Simulation summary

## quartz (silica) (P3221, #154), point defect B(Si), charge state -1, C2 symmetry
HSE06 at r2SCAN's lattice results
mean distance from B to 4 O neighbours (for the defect's B): 1.466 Å